Computed values

pyrite-type ZnSe2, uniaxial strain ε = -3% along [110] by GGA-PBEsol → reciprocal of the direction-averaged inverse hole effective mass 0.333 m_e, strain energy 5.389 meV/atom, σ (uniaxial, tension positive) -2.873 GPa
Rb2N2O3Se2S (Pm), +0.8% biaxial strain in the (001) plane by GGA-PBE (remark: doubtful) → reciprocal of the direction-averaged inverse hole effective mass 3.117 m_e